{"formula": "monoclinic HfO2", "sg": "P21/c", "case": "Lu on Hf's site next to interstitial Li, charge +1, spin 1/2, about C1 symmetry, nucleus: Li with 5 O at 1.80 to 2.31 Å, 2 Hf at 2.48 to 2.75 Å and 1 Lu at 2.60 Å, part of the defect, 3.43 Å from the atom with the most spin", "xc": "DFT-HSE06", "principal ⁷Li hyperfine value (smallest in size) [MHz]": 0.79, "principal ⁷Li hyperfine value (middle in size) [MHz]": -0.79, "principal ⁷Li hyperfine value (largest in size) [MHz]": -1.25}